Calculated properties

amorphous SiO2 with 4.1 OH per nm², RuO4 adsorbed on a full inhibitor layer of acetic acid (bound by AcOH + OH* → C2H3O2* + H2O; 3.4 per nm²), 1.45 nm² cell
functional: optB88-vdW//r2SCAN+rVV10
remark: not checked against measurements; one patch of a glass that a learned potential made; the slab has a lower form
adsorption energy of the intact molecule, negative when bound: -0.63 eV

amorphous InGaZnO4 generated with a cooling rate of 270 K/ps, In atom (bonded to 6 O at 2.02 to 2.30 Å), defect-free, melt-quenched sample 3
functional: HSE06 on r2SCAN geometries
remark: such values missed their lab check, which had only other elements; a learned potential made the glass; the sign means little, as η is near 1
¹¹⁵In C_Q: 302 MHz

B substituting for Si at the coincidence interface of B20 CoSi(001) with Ti-terminated TiN(111), most stable site, one solute atom per 1.15 nm², matched at 6:15 surface cells, rotated by 0°, TiN strained by 1.5% and -2.4%
functional: r²SCAN
remark: an idealized interface, with no sites tried inside the TiN; the host has moments that may be an artifact; the interface was relaxed in a higher electronic state
distance from the B solute to the nearest Co atom: 1.98 Å
distance from the B solute to the nearest Si atom: 2.30 Å
distance from the B solute to the nearest Ti atom: 2.37 Å
net atomic charge of the B solute (Bader): -0.45 e
μ_Hirshfeld(B solute): 0.00 μB
Voronoi volume V_V of solute B: 9.4 Å^3

Zn adatom on W(110)
functional: rev-vdW-DF2
remark: this method missed its lab check on binding energies
adsorption free energy in the harmonic approximation at 200 °C and 10 Pa: -0.55 eV
adsorption free energy in the harmonic approximation at 300 °C and 10 Pa: -0.35 eV
adsorption free energy in the harmonic approximation at 400 °C and 10 Pa: -0.15 eV

gaseous TiFCl⁻, doublet, anion of: chlorofluorotitanium
functional: PBE0-D3(BJ)//ωB97X-D3(BJ)
remark: a ground state's spin is unsure
electronic energy of the quartet relative to the doublet: -0.04 eV

C in Fd-3m, N on C's site next to interstitial H, in its lowest form at each charge
functional: r²SCAN
lowest principal value of the elastic dipole tensor for q = +1, E_F = E_VBM (positive = expansive): 2.2 eV
intermediate principal double-force moment of the defect (elastic dipole, positive = expansive), charge +1, Fermi level at the top of the valence band: 2.2 eV
elastic dipole tensor, max. principal value (q = +1, E_F at VBM, > 0 for expansion): 34.9 eV

two-atom system of uncharged O and Sr in free space, energetically lowest electronic state obtained
functional: scalar-relativistic r2SCAN
highest occupied one-electron energy level at an internuclear separation of 0.45 Å: -4.39 eV
highest occupied one-electron energy level at an internuclear separation of 0.5 Å: -2.82 eV
highest occupied one-electron energy level at an internuclear separation of 0.6 Å: -3.65 eV
highest occupied one-electron energy level at an internuclear separation of 0.7 Å: -3.28 eV
highest occupied one-electron energy level at an internuclear separation of 0.8 Å: -2.99 eV
highest occupied one-electron energy level at an internuclear separation of 0.9 Å: -2.84 eV

cubic AlTiCu2 in Fm-3m, single-crystalline, specularity parameter p = 0, average over crystal orientations
functional: RPBE + a Boltzmann size-effect model
remark: not checked against measurements; its bulk resistivity comes from a calculation that missed its lab check
thin-film resistivity at 295 K and 5 nm thickness: 28.5 micro-ohm cm
thin-film resistivity at 295 K and 10 nm thickness: 22.5 micro-ohm cm
thin-film resistivity at 295 K and 20 nm thickness: 19.5 micro-ohm cm
thin-film resistivity at 295 K and 50 nm thickness: 17.9 micro-ohm cm

Ag(100) slab, initially bare, with Cl surface coverage of 6.0 atoms per square nanometre, 1.33 nm^2 surface supercell
functional: rev-vdW-DF2//r2SCAN+rVV10
remark: r2SCAN+rVV10 missed its lab check on level shifts
work function Φ: 6.05 eV
ΔWF vs. unmodified surface: 1.52 eV

gaseous Ta(OMe), name: methoxotantalum
functional: CCSD(T)//ωB97X-D3(BJ)
remark: not checked against measurements
negative-ion vertical detachment energy: 0.44 eV

m-HfO2 (011) slab in vacuum (P21/c, 4 cation layers), before adsorption
functional: r2SCAN+rVV10
remark: not checked against measurements
⟨d_bond⟩ in cation layer 1 from the surface (both faces averaged): 2.060 Å
⟨d_bond⟩ in cation layer 2 from the surface (both faces averaged): 2.113 Å

amorphous In-Ga-Zn oxide (In:Ga:Zn = 5:1:3), O atom (bonded to 4 In; 3.51 Å from the defect) at interstitial H (charge -1; as a hydroxyl; nearest metals Ga at 2.4 Å, In at 2.4 Å, In at 2.7 Å, Ga at 2.9 Å and In at 2.9 Å)
functional: r²SCAN
remark: such values missed their lab check; a learned potential made the glass; the structure isn't a minimum in HSE06; metals trap two of the electrons, and in HSE06 such forms are almost never as stable as charge +1; includes a lasting rearrangement of the glass
¹⁷O QCC (C_Q): 2.67 MHz
asymmetry parameter η of the electric field gradient tensor: 0.51

CaCo2Si2 in I4/mmm
functional: LAK
remark: not checked against measurements
total Fermi surface area, summed over both spins: 18.7 Å⁻²
average carrier speed at the Fermi level: 5.84 ×10⁵ m/s
Fermi-level DOS per atom: 0.301 states/(eV atom)

two-atom system of uncharged Li and Hg in free space, lowest-energy state found, zero impact parameter, as a function of c.m. collision energy
functional: scalar-relativistic r2SCAN
remark: not checked against measurements
r_min at 1 eV: 1.978 Å
r_min at 3 eV: 1.702 Å
r_min at 10 eV: 1.357 Å
r_min at 30 eV: 1.064 Å
r_min at 100 eV: 0.780 Å
r_min at 300 eV: 0.554 Å

gas-phase dissociative ionization e⁻ + MeNHNH2 → NHMe⁺ (rearranged) + NH2 + 2 e⁻, parent molecule: methylhydrazine
functional: CCSD(T)//ωB97X-D3(BJ)
thermodynamic threshold (T = 0 K): 8.61 eV

beta-silicon nitride in P63/m, S dopant on a N site, charge state -3, at the N site coordinated by 3 Si at 1.73–1.74 Å
functional: r²SCAN
remark: such values missed their lab check
initial-state ΔE_B(N 1s) w.r.t. perfect crystal (avg. of 2 atoms at r = 3.5 Å from defect center, higher-valued of 2 site types at this r): -1.35 eV
ΔE_B(N 1s) w.r.t. perfect bulk (initial-state approx., 1 atom, 4.0 Å from defect center): -1.22 eV

bare (0001)-oriented ruthenium surface, Si atom (bonded to 2 N and 2 C) of intact adsorbed SiMe2(NMe2)2, surface coverage 0.99 nm⁻²
functional: RPBE ΔSCF on r2SCAN+rVV10 geometries
remark: not checked against measurements; the hole is probably overscreened in this small cell
core-level Si 2p3/2 binding-energy shift (relative to Si bonded to 2 N and 2 C in gaseous SiMe2(NMe2)2, after adding the adsorbate-free surface's work function): 0.88 eV

CH2C(O)NC(ads) on Ni(111)
functional: rev-vdW-DF2
d_min(C–Ni), adsorbate C to surface Ni: 1.85 Å
d_min(N–Ni), adsorbate N to surface Ni: 2.10 Å
d_min(O–Ni), adsorbate O to surface Ni: 1.95 Å
length of the longest C-N bond within the adsorbed species: 1.44 Å
length of the C–C bond in the adsorbed state: 1.43 Å
C–H bond distance in the adsorbate: 1.09 Å

cubic copper in Fm-3m, free-standing (111) slab, 1.24 nm thick,, 6-atomic-layer slab, ordered F adsorption on the top side at a coverage of 9 × 10¹⁴ atoms/cm², conduction along [10-1] at 300 K
functional: r²SCAN
remark: not checked against measurements
ballistic conductance per unit width for a Fermi level shift of -0.2 eV: 12.4 G₀/nm
ballistic conductance per unit width for a Fermi level shift of -0.1 eV: 13.2 G₀/nm
ballistic conductance per unit width for a Fermi level shift of +0.1 eV: 14.1 G₀/nm
ballistic conductance per unit width for a Fermi level shift of +0.2 eV: 14.6 G₀/nm

diamond cubic Si in Fd-3m, interstitial Cl, net spin 0 μB at charge +1 and 1 μB at charge 0
functional: HSE
remark: depends on the cell's size; from an extrapolated curve; such barriers missed their lab check, and real ones can be far lower
classical electron capture barrier at charge +1 from the configuration coordinate diagram: 0.03 eV

hydroxylated bixbyite In2O3(111), with 3.4 bridging OH per nm², etch step HF(g) → F (on 1 In) + H (on 1 O) (HF splitting its H-F bond, starting over In and O), supercell cross-section 1.78 nm²
functional: RPBE//r2SCAN+rVV10
remark: not checked against measurements
pre-reaction adsorption energy (negative = favorable): -0.62 eV
energy change on forming the product from the separated reactants: -0.89 eV

aqueous half-reaction [Co(OH)(H2O)5]²⁺ + e⁻ ⇌ [Co(OH)(H2O)5]⁺
functional: ωB97M-V/SMD//B3LYP-D4 with no outer waters and a literature proton hydration energy
remark: this method missed its lab check; the method's mean absolute error on like measurements is 0.49 V
E° vs SHE: 1.98 V

reaction AlCpCl* → AlCl* + (Cp)* on Al/Ni-terminated NiAl(110)
functional: r2SCAN+rVV10//rev-vdW-DF2
remark: this method puts whole depositions too far uphill
energy change of the surface reaction, each species adsorbed on its own: -0.03 eV

amorphous 2:2:1 indium-gallium-zinc oxide, O atom (bonded to 2 Ga and 1 Zn; 2.74 Å from the defect) at interstitial H (charge -1; as H on metal; nearest metals Zn at 1.6 Å, In at 1.9 Å, In at 3.0 Å, Zn at 3.3 Å and Zn at 3.3 Å)
functional: HSE06 on r2SCAN geometries
remark: such values missed their lab check; a learned potential made the glass; usually not the lowest form at this charge; includes a lasting rearrangement of the glass
¹⁷O QCC (C_Q): 5.74 MHz